Computed values

3R beta-CuCNS, point defect Fe_Cu, 1 in 8 / r2SCAN+rVV10 / M_tot per cell 3 Bohr magnetons / largest single-site spin moment (m_max) 2.451 Bohr magnetons